C12H16Cl4N2O6Pt (No. 2) (P = 4 GPa) was studied in r2SCAN+D3(BJ), where its electron effective mass equals 1.57 m_e. Within r2SCAN+D3(BJ), C4H5NO4S (P-1) (+2% biaxial strain in the (100) plane) (remark: doubtful) is found to have an electron effective mass of 2.66 m_e. δ-oxovanadium(V) phosphate was studied in WC, where its electron effective mass equals 2.57 m_e. AlHg2AgSe2S2 (No. 1) was studied in PBEsol (remark: doubtful: the gap is so narrow that the bands may be inverted), where its electron effective mass equals 0.05 m_e. Mg3As2O8 (Cmce) was studied in PBEsol, where its electron effective mass equals 0.38 m_e. BaAl2ZrO6 (R32) was studied in PBEsol (remark: doubtful: two programs disagree under PBEsol), where its electron effective mass equals 1.44 m_e. C2H3AuClN (No. 11) (P = 0.5 GPa) was studied in optB88-vdW (remark: doubtful), where its electron effective mass equals 1.06 m_e. InB3N4 (No. 38) (+0.75% biaxial strain parallel to (010)) was studied in r2SCAN (remark: doubtful: two programs disagree under PBEsol), where its electron effective mass equals 0.39 m_e. Within r2SCAN+D4, γ-magnesium dihydride (No. 60) is found to have an electron effective mass of 0.53 m_e. BiRhSe (No. 198) was studied in PBEsol (remark: doubtful: the gap is so narrow that the bands may be inverted), where its electron effective mass equals 0.34 m_e. Within HSE06, ZnCdGe2P2As2 (C2) (+3% shear strain between [010] and [100]) is found to have an electron effective mass of 0.08 m_e. carbon dioxide phase III (+1.2% [100] uniaxial strain) was studied in PBEsol+D3 (remark: doubtful: the differences between the cells may be largely numerical noise or rounding), where its electron effective mass equals 1.65 m_e. dipotassium peroxide (KO) (No. 64) was studied in HSE06, where its electron effective mass equals 1.09 m_e. Within rev-vdW-DF2, Sr2SOCl2 (No. 5) is found to have an electron effective mass of 0.86 m_e. Within HSE12, BiHg3I3 (No. 6) (remark: doubtful: the gap is so narrow that the bands may be inverted) is found to have an electron effective mass of 0.04 m_e. Within HSE06, 2H-BaNiO3 (P63/mmc) (+1% biaxial strain in the (11-20) plane) (remark: doubtful: the result may have an error that comes from the set-up or the analysis) is found to have an electron effective mass of 1.37 m_e.